DFT results

Within DFT (PBEsol), CdGaAlSSe<sub>3</sub> [P1] (-2% (001) biaxial strain) is found to have an E(ε) − E(0) of 2.693 meV per atom and a mean biaxial stress (tension positive) of -0.907 GPa.
Within r2SCAN+D3(BJ)-ATM, BaAu<sub>2</sub>O<sub>4</sub> [I4<sub>1</sub>/a] (-1.2% uniaxial strain parallel to [001]) is found to have an E(ε) − E(0) of 1.141 meV per atom and a uniaxial tensile stress (negative in compression) of -1.974 GPa.
Within DFT-LDA, GeSi<sub>7</sub> [I-42m] (+1% (001) biaxial strain) is found to have an E(ε) − E(0) of 2.059 meV per atom and a mean biaxial stress (tension positive) of 1.642 GPa.
lonsdaleite Ge (-1.2% (11-20) biaxial strain) was studied in optB88-vdW, where its E(ε) − E(0) equals 3.037 meV per atom and its mean biaxial stress (tension positive) equals -1.688 GPa.
Within DFT (PBEsol), YSc<sub>2</sub>In<sub>2</sub>N<sub>5</sub> [Cm] (+3% (001) biaxial strain) is found to have an E(ε) − E(0) of 22.25 meV per atom and a mean biaxial stress (tension positive) of 8.931 GPa.
cubic InN (under biaxial strain of +2.4% in the (001) plane, other dimensions fixed) was studied in DFT-LDA, where its E(ε) − E(0) equals 15.64 meV per atom and its mean biaxial stress (tension positive) equals 6.810 GPa.
AlBN<sub>2</sub> [Pm] (-1.5% (100) biaxial strain) was studied in r2SCAN+rVV10, where its E(ε) − E(0) equals 4.789 meV per atom and its mean biaxial stress (tension positive) equals -5.219 GPa.
Within DFT (PBEsol), K<sub>2</sub>CaCl<sub>4</sub> [C2/m] (-1% (010) biaxial strain) is found to have an E(ε) − E(0) of 0.659 meV per atom and a mean biaxial stress (tension positive) of -0.383 GPa.